First-principles data

[RPBE on rescaled r²SCAN geometries] Cu (Fm-3m), interstitial He, most stable site, He taken from He gas (remark: not checked against measurements): solution energy E_sol excluding zero-point energy = 4.02 eV, ZPE-corrected solution energy (ZPE from r2SCAN) = 4.11 eV
[rev-vdW-DF2 on r²SCAN+rVV10 geometries] non-crystalline SiBCN with 8 atom % H (represented by Si28B24N54C8H10), one CH4 molecule, guest in the most stable position of one cell, its centre 2.84 Å from the nearest atom of the empty glass, nearest guest–host pair H–H at 2.43 Å (remark: not checked against measurements; the glass is a bond-switching model; for the intact gas, which may also react with the glass): solution energy E_sol (gas-phase reference, negative = bound) = -0.40 eV
[rev-vdW-DF2 on r²SCAN+rVV10 geometries] amorphous silicon oxycarbide with 9% C and no H (modelled as Si42C10O64), one CH4 molecule, at one cell's lowest site, centred 3.34 Å from the nearest atom of the undisturbed glass, closest contact H to O 2.77 Å (remark: not checked against measurements; the glass is a bond-switching model): solution energy E_sol (gas-phase reference, negative = bound) = -0.35 eV
[PBEsol on r²SCAN geometries] an extra Rh atom in amorphous Ta50N32O18, relaxed from the largest voids, mean over sites (remark: not checked against measurements; a learned potential made the glass; the glass settled further at some sites): formation energy in the Rh-rich limit (bulk Rh reference) = -0.14 eV
[r2SCAN meta-GGA] titanium trialuminide (TiAl3) (I4/mmm, No. 139), sodium at the titanium position (NaTi), chemical-potential range limited by precipitation of the pure elements or by vacancies forming spontaneously, without other compounds as competing phases (remark: not checked against measurements): heat of solution of bulk sodium at the Ti-rich limit = 3.02 eV, heat of solution of bulk sodium at the Al-rich limit = 1.28 eV
[r²SCAN+rVV10 on rescaled r²SCAN geometries] elemental ruthenium (Ru) (P63/mmc, No. 194), fluorine interstitial defect (F_i), most favorable position, F 4-fold coordinated by Ru, with respect to F in gaseous F2 (remark: not checked against measurements): solution energy E_sol excluding zero-point energy = 3.14 eV, ZPE-corrected solution energy (ZPE from r2SCAN) = 3.20 eV
[r²SCAN+rVV10 on r²SCAN geometries] excess Ru atom in BPSG with B:P:Si = 3:2:14, charge state +1, E_F at midgap, averaged over the lowest-energy site of each cell (remark: not checked against measurements; the glass is a bond-switching model): formation energy in the Ru-rich limit (bulk Ru reference) = 3.97 eV, solution energy (atomic Ru reference) = -2.70 eV
[RPBE on rescaled r²SCAN geometries] molybdenum (Mo) (Im-3m, No. 229), bromine interstitial defect (Br_i), minimum-energy position, for HBr decomposing to dissolved Br and free H2 (remark: not checked against measurements; the small cell strains the interstitial, raising its energy): solution energy E_sol excluding zero-point energy = 8.97 eV, ZPE-corrected solution energy (ZPE from r2SCAN) = 9.00 eV
[r²SCAN on r²SCAN+rVV10 geometries] BPSG with an atomic ratio B:P:Si = 3:2:14 (modeled as Si28B6P4O75), one triplet O2 molecule, guest in the most stable position of one cell, its centre 3.01 Å from the nearest atom of the empty glass, nearest guest–host pair O–O at 2.91 Å (remark: not checked against measurements; the glass is a bond-switching model; the search can miss sites where the gas takes an electron or reacts): solution energy E_sol (gas-phase reference, negative = bound) = -0.07 eV
[PBEsol on r²SCAN geometries] TaC (Fm-3m), Si on Ta's site, rich limits set by the pure elements or spontaneous vacancies, ignoring other compounds (remark: not checked against measurements): heat of solution of bulk silicon at the Ta-rich limit = 2.29 eV, heat of solution of bulk silicon at the C-rich limit = 1.87 eV
[DD-PBE0 on r²SCAN geometries] an extra Co atom in porous organosilicate glass (SiCOH) with two methyl groups to three Si, charge +1, Fermi level at mid-gap, mean over cells' lowest sites (remark: not checked against measurements; the glass is a bond-switching model): solution energy (atomic Co reference) = -1.58 eV
[DD-PBE0 on r²SCAN geometries] excess Sc atom in non-crystalline Al2O3, q = 0, ensemble mean over amorphous models, lowest-energy site in each (remark: not checked against measurements; a learned potential made the glass; charge or spin leaves the guest in some cells; an electronic state is unsure; the glass settled further in some cells): solution energy (atomic Sc reference) = -2.53 eV